bare Pt(111), reaction Hf(NMe2)4 → C8H23HfN4* + H* (by C-H scission; Hf(NMe2)4 = tetrakis(dimethylamido)hafnium) at a full inhibitor layer of acetic acid (bound by AcOH → C2H3O2* + ½ H2; 7.2 per nm²), 1.67 nm² cell, gas at 10 Pa by transition-state theory on rev-vdW-DF2//r2SCAN+rVV10 (remark: not checked against measurements; a product has no bond to the surface, and might desorb; an inhibitor lifts off the surface, over an unknown barrier; an unconfirmed saddle; assumes that the H is carried off; includes a rearrangement of the surface; the inhibitors move aside, over an unknown barrier; with estimated vibrations) => log₁₀ of the net reaction rate per surface site (s⁻¹) at 150 °C, side reactions ignored -10.5, log₁₀ of the net reaction rate per surface site (s⁻¹) at 250 °C, side reactions ignored -9.7, log₁₀ of the net reaction rate per surface site (s⁻¹) at 350 °C, side reactions ignored -9.1
clean copper (111) surface, reaction Ru(PhEt)(Et-chd) → Ru(Et-chd)* + PhEt* (Ru(PhEt)(Et-chd) = (1-ethyl-1,4-cyclohexadiene)(ethylbenzene)ruthenium) at a full inhibitor layer of butanethiol (bound by BuSH → C4H9S* + ½ H2; 6.1 per nm²), less one molecule per cell,, 1.48 nm² cell, gas at 10 Pa by transition-state theory on optB88-vdW//r2SCAN+rVV10 (remark: not checked against measurements; a surface atom is drawn up, over an unknown barrier; from a constrained structure, not a true saddle; the final products' energy is unknown; the inhibitors move aside, over an unknown barrier; with estimated vibrations) => log₁₀ of the net reaction rate per surface site (s⁻¹) at 150 °C, side reactions ignored -25.2, log₁₀ of the net reaction rate per surface site (s⁻¹) at 250 °C, side reactions ignored -20.6, log₁₀ of the net reaction rate per surface site (s⁻¹) at 350 °C, side reactions ignored -17.5
amorphous WO3 with 4.1 OH per nm² (a model of tungsten's native oxide), carrying the product of Ru(PhEt)(Et-chd) → Ru(PhEt)* + Et-chd, reaction Ru(PhEt)* + H2 → RuH(PhEt)* + H* (with that H on an atom that held the fragment), 1.46 nm² cell, gas at 10 Pa by transition-state theory on rev-vdW-DF2//r2SCAN+rVV10 (remark: not checked against measurements; a lower path may exist; its electronic state is in doubt; one patch of a glass that a learned potential made; the precursor's own reaction is doubtful; the product can fall back, so it assumes a further step that takes 1 s) => log₁₀ of the net reaction rate per surface site (s⁻¹) at 150 °C, side reactions ignored -9.5, log₁₀ of the net reaction rate per surface site (s⁻¹) at 250 °C, side reactions ignored -9.8, log₁₀ of the net reaction rate per surface site (s⁻¹) at 350 °C, side reactions ignored -10.0, log₁₀ of the net reaction rate per surface site (s⁻¹) at 450 °C, side reactions ignored -10.1
clean tungsten (110) surface, reaction [C4H9S]* + HfI4 → I* + [C4H9S]HfI3 at a full inhibitor layer of butanethiol (bound by BuSH → C4H9S* + ½ H2; 6.1 per nm²), less one molecule per cell,, 1.48 nm² cell, gas at 10 Pa by transition-state theory on optB88-vdW//r2SCAN+rVV10 (remark: not checked against measurements; from a constrained structure, not a true saddle; the reference layer relaxed to a lower form; the top may be a constrained point on the way into the layer; with estimated vibrations) => log₁₀ of the net reaction rate per surface site (s⁻¹) at 150 °C, side reactions ignored -23.9, log₁₀ of the net reaction rate per surface site (s⁻¹) at 250 °C, side reactions ignored -19.6, log₁₀ of the net reaction rate per surface site (s⁻¹) at 350 °C, side reactions ignored -16.7
bare TiSi₂(001) in the C54 phase, reaction Hf(NMe2)4 → Hf(NMe2)3* + NMe2* (Hf(NMe2)4 = tetrakis(dimethylamido)hafnium) at a full inhibitor layer of ethanol (bound by EtOH → C2H5O* + H*; 5.1 per nm²), less one molecule per cell,, 1.57 nm² cell, gas at 10 Pa by transition-state theory on rev-vdW-DF2//r2SCAN+rVV10 (remark: not checked against measurements; a lower path may exist; from a constrained structure, not a true saddle; the product can fall back, so it assumes a further step that takes 1 s; the slab has a lower form; with estimated vibrations) => log₁₀ of the net reaction rate per surface site (s⁻¹) at 150 °C, side reactions ignored -26.8, log₁₀ of the net reaction rate per surface site (s⁻¹) at 250 °C, side reactions ignored -25.3, log₁₀ of the net reaction rate per surface site (s⁻¹) at 350 °C, side reactions ignored -24.2
clean ruthenium (0001) surface, reaction HfCp2Me2 → C12H15Hf* + H* (by C-H scission; HfCp2Me2 = bis(cyclopentadienyl)dimethylhafnium) at a full inhibitor layer of butanal (bound by butanal → C4H7O* + ½ H2; 3.8 per nm²), less one molecule per cell,, 1.57 nm² cell, gas at 10 Pa by transition-state theory on optB88-vdW//r2SCAN+rVV10 (remark: not checked against measurements; an unconfirmed saddle; assumes that the H is carried off; with estimated vibrations) => log₁₀ of the net reaction rate per surface site (s⁻¹) at 150 °C, side reactions ignored 4.1, log₁₀ of the net reaction rate per surface site (s⁻¹) at 250 °C, side reactions ignored 3.8, log₁₀ of the net reaction rate per surface site (s⁻¹) at 350 °C, side reactions ignored 2.9
model of the native oxide film on cobalt, wurtzite CoO(0001) with bridging OH at a surface density of 5.7 nm⁻², reaction O-H* + Hf(NMe2)4 → O-Hf(NMe2)3* + HNMe2 (Hf(NMe2)4 = tetrakis(dimethylamido)hafnium) at a full inhibitor layer of bis(dimethylamino)dimethylsilane (bound by SiMe2(NMe2)2 + H* → SiC4H12N* + C2H7N; 2.8 per nm²), 1.40 nm² cell, gas at 10 Pa by transition-state theory on optB88-vdW//r2SCAN+rVV10 (remark: not checked against measurements; from a constrained structure, not a true saddle; the final products' energy is unknown; this method nearly closes the oxide's gap; with estimated vibrations) => log₁₀ of the net reaction rate per surface site (s⁻¹) at 150 °C, side reactions ignored -66.4, log₁₀ of the net reaction rate per surface site (s⁻¹) at 250 °C, side reactions ignored -54.8, log₁₀ of the net reaction rate per surface site (s⁻¹) at 350 °C, side reactions ignored -46.8
amorphous Si₃N₄ with 4.3×10¹⁴ cm⁻² NH₂ and 4.3×10¹⁴ cm⁻² NH, reaction N-H* + SiCl4 → N-SiCl3* + HCl, 1.16 nm² cell, gas at 10 Pa by transition-state theory on rev-vdW-DF2//r2SCAN+rVV10 (remark: this method missed its lab check on sticking probabilities; a lower path may exist; an adduct forms first, over the path's highest saddle; includes a surface proton's move; its edge-sharing tetrahedra may be unusually reactive; one patch of a glass that a learned potential made; the adsorbed by-product has given its proton to another atom; the slab has a lower form) => log₁₀ of the net reaction rate per surface site (s⁻¹) at 150 °C, side reactions ignored 1.3, log₁₀ of the net reaction rate per surface site (s⁻¹) at 250 °C, side reactions ignored 1.0, log₁₀ of the net reaction rate per surface site (s⁻¹) at 350 °C, side reactions ignored 0.9, log₁₀ of the net reaction rate per surface site (s⁻¹) at 450 °C, side reactions ignored 0.8
a-SiO₂ with a surface OH coverage of 4.1 per nm², reaction [C2H3O2]* + CoCp(CO)2 → [C2H3O2]Co(C5H5)(CO)* + CO (CoCp(CO)2 = dicarbonyl(cyclopentadienyl)cobalt) at a full inhibitor layer of acetic acid (bound by AcOH + OH* → C2H3O2* + H2O; 3.4 per nm²), less one molecule per cell,, 1.45 nm² cell, gas at 10 Pa by transition-state theory on r2SCAN+rVV10 (remark: not checked against measurements; a structure isn't fully relaxed; an unconfirmed saddle; one patch of a glass that a learned potential made; the slab has a lower form; with estimated vibrations) => log₁₀ of the net reaction rate per surface site (s⁻¹) at 150 °C, side reactions ignored -15.1, log₁₀ of the net reaction rate per surface site (s⁻¹) at 250 °C, side reactions ignored -12.3, log₁₀ of the net reaction rate per surface site (s⁻¹) at 350 °C, side reactions ignored -10.4
clean TiN(100) surface, reaction [C7H8N]* + Ru(tmm)(CO)3 → [C7H8N]Ru(tmm)(CO)2* + CO (Ru(tmm)(CO)3 = tricarbonyl(trimethylenemethane)ruthenium) at a full inhibitor layer of p-toluidine (bound by toluidine → C7H8N* + ½ H2; 5.6 per nm²), less one molecule per cell,, 1.78 nm² cell, gas at 10 Pa by transition-state theory on r2SCAN+rVV10 (remark: not checked against measurements; from a constrained structure, not a true saddle; its electronic state is in doubt; the final products' energy is unknown; with estimated vibrations) => log₁₀ of the net reaction rate per surface site (s⁻¹) at 150 °C, side reactions ignored -106.6, log₁₀ of the net reaction rate per surface site (s⁻¹) at 250 °C, side reactions ignored -86.7, log₁₀ of the net reaction rate per surface site (s⁻¹) at 350 °C, side reactions ignored -73.1
a-HfO₂ with a surface OH coverage of 6.7 per nm², reaction O-H* + Hf(NMe2)4 → O-Hf(NMe2)3* + HNMe2 (Hf(NMe2)4 = tetrakis(dimethylamido)hafnium) at a full inhibitor layer of octylphosphonic acid (bound by OctPO3H2 + OH* → PC8H17O3* + H* + H2O; 5.0 per nm²), less one molecule per cell,, 1.19 nm² cell, gas at 10 Pa by transition-state theory on rev-vdW-DF2//r2SCAN+rVV10 (remark: not checked against measurements; from a constrained structure, not a true saddle; one patch of a glass that a learned potential made; the final products' energy is unknown; the reference layer relaxed to a lower form; with estimated vibrations) => log₁₀ of the net reaction rate per surface site (s⁻¹) at 150 °C, side reactions ignored -68.2, log₁₀ of the net reaction rate per surface site (s⁻¹) at 250 °C, side reactions ignored -56.2, log₁₀ of the net reaction rate per surface site (s⁻¹) at 350 °C, side reactions ignored -48.0
a-Al₂O₃ with a surface OH coverage of 7.2 per nm², reaction C4H11O3Si* + H2 → Si(nBu)(OH)3 + H* at a full inhibitor layer of butyltrihydroxysilane (bound by Si(nBu)(OH)3 + OH* → SiC4H11O3* + H2O; 3.6 per nm²), 1.11 nm² cell, gas at 10 Pa by transition-state theory on ωB97M-V//r2SCAN+rVV10 (remark: r2SCAN+rVV10 missed its lab check on layers' densities and losses; one patch of a glass that a learned potential made; the slab has a lower form) => log₁₀ of the net reaction rate per surface site (s⁻¹) at 150 °C, side reactions ignored -26.6, log₁₀ of the net reaction rate per surface site (s⁻¹) at 250 °C, side reactions ignored -21.2, log₁₀ of the net reaction rate per surface site (s⁻¹) at 350 °C, side reactions ignored -17.5, log₁₀ of the net reaction rate per surface site (s⁻¹) at 450 °C, side reactions ignored -14.8
unpassivated (111)-oriented CoSi₂ with a terminal Si-Co-Si trilayer, reaction Hf(NMe2)4 → C8H23HfN4* + H* (by C-H scission; Hf(NMe2)4 = tetrakis(dimethylamido)hafnium) at a full inhibitor layer of (dimethylamino)trimethylsilane (bound by SiMe3(NMe2) → SiC5H14N* + H*; 2.7 per nm²), 1.10 nm² cell, gas at 10 Pa by transition-state theory on optB88-vdW//r2SCAN+rVV10 (remark: not checked against measurements; from a constrained structure, not a true saddle; the final products' energy is unknown; with estimated vibrations) => log₁₀ of the net reaction rate per surface site (s⁻¹) at 150 °C, side reactions ignored -45.4, log₁₀ of the net reaction rate per surface site (s⁻¹) at 250 °C, side reactions ignored -38.4, log₁₀ of the net reaction rate per surface site (s⁻¹) at 350 °C, side reactions ignored -33.6
hydroxylated hexagonal La2O3(0001), with 10.0 OH per nm², reaction O-H* + HfCl4 → O-HfCl3* + HCl at a full inhibitor layer of butanethiol (bound by BuSH + OH* → C4H9S* + H2O; 5.8 per nm²), 1.20 nm² cell, gas at 10 Pa by transition-state theory on rev-vdW-DF2//r2SCAN+rVV10 (remark: not checked against measurements; a higher saddle may lie on the way; from a constrained structure, not a true saddle; other bonds change too; the slab has a lower form; the surface has many forms, and lower ones may exist; with estimated vibrations) => log₁₀ of the net reaction rate per surface site (s⁻¹) at 150 °C, side reactions ignored -24.6, log₁₀ of the net reaction rate per surface site (s⁻¹) at 250 °C, side reactions ignored -20.0, log₁₀ of the net reaction rate per surface site (s⁻¹) at 350 °C, side reactions ignored -16.8
distorted bare cubic TaN(100) surface, reaction Ru(chd)(CO)3 → C9H7O3Ru* + H* (by C-H scission, on the surface's metal atoms; Ru(chd)(CO)3 = tricarbonyl(1,3-cyclohexadiene)ruthenium), 1.54 nm² cell, gas at 10 Pa by transition-state theory on r2SCAN+rVV10 (remark: this method missed its lab check on sticking probabilities; a structure isn't fully relaxed; assumes that the H is carried off; its electronic state is in doubt; other bonds change too; the ideal slab's distortion is peculiar to this cell) => log₁₀ of the net reaction rate per surface site (s⁻¹) at 150 °C, side reactions ignored -1.1, log₁₀ of the net reaction rate per surface site (s⁻¹) at 250 °C, side reactions ignored 1.6, log₁₀ of the net reaction rate per surface site (s⁻¹) at 350 °C, side reactions ignored 3.4, log₁₀ of the net reaction rate per surface site (s⁻¹) at 450 °C, side reactions ignored 4.0
amorphous MoO3 with 4.1 OH per nm² (a model of molybdenum's native oxide), reaction O-H* + Ru(EtCp)2 → O-Ru(EtCp)* + EtCpH (Ru(EtCp)2 = bis(ethylcyclopentadienyl)ruthenium) at a full inhibitor layer of ethanol (bound by EtOH + OH* → C2H5O* + H2O; 3.4 per nm²), less one molecule per cell,, 1.46 nm² cell, gas at 10 Pa by transition-state theory on HSE06-D3(BJ)//r2SCAN+rVV10 (remark: not checked against measurements; a structure isn't fully relaxed; from a constrained structure, not a true saddle; one patch of a glass that a learned potential made; the adsorbed precursor is ionized, so this holds only at about one per cell; with estimated vibrations) => log₁₀ of the net reaction rate per surface site (s⁻¹) at 150 °C, side reactions ignored -12.8, log₁₀ of the net reaction rate per surface site (s⁻¹) at 250 °C, side reactions ignored -10.4, log₁₀ of the net reaction rate per surface site (s⁻¹) at 350 °C, side reactions ignored -8.9